Calculated properties

mBJ run on 4H-ZnS finished: median optical transition energy = 7.740 eV
HSE06+BSE run on Li2Ca2STeF2 (P4mm) finished: median optical transition energy = 5.736 eV
MS-PBEl run on Ag2AsOF5 (Imm2) finished: median optical transition energy = 9.690 eV
r2SCAN+D3(BJ) run on orthorhombic SiS2, -4.5% biaxial strain in the (010) plane finished: median optical transition energy = 7.891 eV, E_strained − E_unstrained = 21.64 meV/atom, mean biaxial stress (tension positive) = -3.228 GPa
r2SCAN+rVV10 run on HgCN2 (P21/c), -1% biaxial strain in the (001) plane finished: median optical transition energy = 6.577 eV
rSCAN run on As4GeS8 (F-43m), at 3 GPa finished: median optical transition energy = 3.894 eV
r²SCAN run on Au2CaSe4 (I41/a), at 1 GPa finished: median optical transition energy = 2.662 eV
mBJ run on CoPS (Pca21) finished: median optical transition energy = 3.933 eV
MS-PBEl run on Sr2MgMoO6 (P-1) finished: median optical transition energy = 7.602 eV
HSE06+BSE run on C2N2Te (Cmce) finished: median optical transition energy = 6.029 eV
LAK run on AlIrZrBe (F-43m) finished: median optical transition energy = 2.991 eV
HSE06+BSE run on HfZr2S2Se4 (P3m1), +1.5% biaxial strain in the (0001) plane, other dimensions held finished: median optical transition energy = 3.442 eV
r²SCAN run on chalcopyrite GaCuSe2 (I-42d) finished: median optical transition energy = 4.253 eV
GGA-PBEsol run on Zn5HgS5Se (P3m1), -2.4% uniaxial strain along [0001], other dimensions held finished: median optical transition energy = 5.700 eV, E_strained − E_unstrained = 5.953 meV/atom, σ_uniaxial (tensile > 0) = -3.502 GPa
GW (G₀W₀@r2SCAN) run on GaScRbF7 (Amm2) finished: median optical transition energy = 17.86 eV
rev-vdW-DF2 run on AuCl3 (P21/c), +1.5% shear strain between [001] and [010] finished: median optical transition energy = 3.809 eV, E_strained − E_unstrained = 0.215 meV/atom, shearing stress (τ) = 0.174 GPa
r²SCAN run on ZnCdCa2Se4 (Fmm2) finished: median optical transition energy = 5.622 eV
MS0 run on SnHgAg2S3Se (Cm) (remark: doubtful: so small a gap may close between the k-points) finished: median optical transition energy = 3.322 eV
r²SCAN run on AgAsF4 (P4/mmm) finished: median optical transition energy = 7.359 eV
HSE run on PbZrCa2O6 (P21/c) finished: median optical transition energy = 9.078 eV
r²SCAN run on Ag2InGaO4 (P312) finished: median optical transition energy = 5.534 eV, relative energy vs. P-3m1 ordering = -28.85 meV/atom
HSE06+BSE run on Al2GeS (I-42d) finished: median optical transition energy = 4.088 eV
v2-sregTM run on orthorhombic ZnSiN2 (Pna21), +5.4% shear strain between [100] and [010] finished: median optical transition energy = 8.747 eV
TASK run on AlAgSe2 (P-4m2) finished: median optical transition energy = 7.232 eV